DFT results

We ran PBEsol on NaLi3TiS4 (space group P-43m) and found that its volume is 22 Å³ per atom.

When hexagonal AgSn2Ti6 (space group P-62m, #189) is calculated with HSE06, the density of states within about 0.2 eV of the Fermi level is 0.678 states/eV per atom.

We ran r2SCAN on tetragonal Ag2YZn2 (space group I4/mmm, #139) (biaxially strained by +1.2% in the (110) plane) and found that its volume is 19 Å³ per atom.

We ran HSE12 on cubic AsNbOs (space group F-43m, #216) and found that its lowest optical phonon at the zone centre (negative if imaginary) is 212.5 cm⁻¹.

We ran PBEsol on tetragonal AsCoV (space group P4/nmm, #129) and found that its density of states within about 0.4 eV of the Fermi level is 1.055 states/eV per atom and its highest zone-centre vibration of the computed cell is 330.3 cm⁻¹.

When alpha-BLi3N2 is calculated with HSE06, the lowest optical phonon at the zone centre (negative if imaginary) is 127.1 cm⁻¹.

When hexagonal GeMn2 (space group P6_3/mmc, #194) (+1.5% shear deformation between [0001] and [11-20]) is calculated with r2SCAN, the density of states within about 0.2 eV of the Fermi level is 0.500 states/eV per atom, the spin polarisation near the Fermi level is -23.27 %, the largest spin moment on one atom is 3.460 μB, the energy relative to the unstrained cell is 0.527 meV/atom and the shear stress is 0.823 GPa.

We ran HSE06 on orthorhombic BaO3 (space group Aea2, #41) (at 5 gigapascals) and found that its lowest optical phonon at the zone centre (negative if imaginary) is 27.73 cm⁻¹.

When rhombohedral ordered Sn0.25Si0.75 (space group R3m, #160) (biaxially strained by -1.6% in the (0001) plane) is calculated with SevenNet-l3i5 (machine-learned potential), the volume is 23 Å³ per atom.

We ran r2SCAN on trigonal AgCuIn2Ni2 (space group P3m1, #156) (biaxially strained by -2% in the (11-20) plane) (remark: without LO-TO splitting) and found that its top optical phonon is 225 cm⁻¹.

We ran r2SCAN on WAlSe4 (space group Cmmm) and found that its density of states within about 0.2 eV of the Fermi level is 0.652 states/eV per atom.

When rhombohedral ordered Hg0.2Mg0.8Se0.4Te0.6 (space group R3m, #160) is calculated with PBEsol, the lowest optical phonon at the zone centre (negative if imaginary) is 18.34 cm⁻¹.

When Ti3Fe (space group Immm) is calculated with RPA@r2SCAN, the energy of formation is -0.1 eV per atom.

When β-CoGa (+2% axial strain in the [001] direction) is calculated with r2SCAN (remark: doubtful: the average over energy may be far from the value at the Fermi level itself, and can even change the other way), the density of states within about 0.2 eV of the Fermi level is 0.573 states/eV per atom and the mean Fermi velocity is 2.792 10⁵ m/s.

When tetragonal AgAl3As2Te2 (space group P-4m2, #115) is calculated with PBEsol, the elastic constant C33 is 85.20 GPa, the elastic constant C44 is 27.95 GPa, the Poisson's ratio (Hill average) is 0.323, the longitudinal speed of sound in a polycrystal is 4.433 km/s, the transverse speed of sound in a polycrystal is 2.267 km/s and the elastic Debye temperature is 254.3 K.

We ran PBEsol on orthorhombic AgCdMg2Sn4Sr2 (space group C222, #21) and found that its density of states within about 0.4 eV of the Fermi level is 0.291 states/eV per atom, its shear modulus (Hill average) is 20.18 GPa, its Young's modulus (Hill average) is 52.94 GPa, its highest zone-centre vibration of the computed cell is 232.4 cm⁻¹, its energy of mixing from SrMgAgSn2 and SrMgCdSn2 in the I-4m2 structure is -4.631 meV/atom and its Poisson's ratio (Hill average) is 0.311.

When orthorhombic Si2Zr (space group Cmcm, #63) is calculated with PBEsol, the density of states within about 0.2 eV of the Fermi level is 0.230 states/eV per atom.

When cubic ordered Na0.5K0.5In0.5Ga0.5F3 (space group F-43m, #216) (+1.5% shear deformation between [001] and [110]) is calculated with PET-OMat-S+D3(BJ) (machine-learned potential), the energy relative to the unstrained cell is 0.159 meV/atom and the shear stress is 0.246 GPa.

When tetragonal Co2FeSb (space group I4/mmm, #139) (biaxially strained by -0.5% in the (001) plane) is calculated with PBEsol, the density of states within about 0.2 eV of the Fermi level is 1.045 states/eV per atom, the mean Fermi velocity is 2.541 10⁵ m/s, the spin polarisation near the Fermi level is -47.26 %, the largest spin moment on one atom is 2.690 μB, the energy relative to the unstrained cell is 0.458 meV/atom and the mean in-plane stress, positive in tension is -0.689 GPa.

When tetragonal Al2Se2Te (space group I4_1md, #109) (at 4 gigapascals) is calculated with HSE06, the theoretical smallest direct gap is 3.125 eV.

We ran r2SCAN+D3(BJ) on rhombohedral SrZn (space group R-3m, #166) and found that its volume is 33 Å³ per atom.

We ran PET-OMat-S (machine-learned potential) on tetragonal CoIr2Ni (space group I-4m2, #119) and found that its elastic constant C44 is 159.5 GPa, its Poisson's ratio (Hill average) is 0.274, its longitudinal speed of sound in a polycrystal is 4.977 km/s, its transverse speed of sound in a polycrystal is 2.775 km/s and its elastic Debye temperature is 394.9 K.

We ran HSE06 on Cs2KRbAg2Sb2 (space group Pm) and found that its mean distance from Rb to its 15 nearest neighbours is 4.133 Å and its mean distance from K to its 15 nearest neighbours is 4.139 Å.

When trigonal Cu3Ir4Sn2 (space group P-3m1, #164) (fixed Cu3Ir4Ge2 cell) is calculated with PBEsol, the lowest optical phonon at the zone centre (negative if imaginary) is 73.45 cm⁻¹.